DFT results

- cluster of 2 Mn atoms on α-cristobalite SiO2(101) terminated by 2.4 OSi(CH3)3 and 2.4 OH groups per square nanometer: r2SCAN+rVV10 (remark: this method missed its lab check; reactions weren't searched for, so a lower one may exist) energy of the surface-bond-breaking configuration relative to the lowest-energy intact configuration -1.47 eV
- Fe_5/CoSi2(111) (bare, Si-Co-Si-terminated): r2SCAN+rVV10 (remark: this method missed its lab check; reactions weren't searched for, so a lower one may exist) energy of the surface-bond-breaking configuration relative to the lowest-energy intact configuration 0.08 eV
- 3-atom Al cluster on TiN(111) terminated by a complete F layer at the positions of the next N layer: r2SCAN+rVV10 (remark: an idealized termination; this method missed its lab check; reactions weren't searched for, so a lower one may exist) energy of the surface-bond-breaking configuration relative to the lowest-energy intact configuration -3.44 eV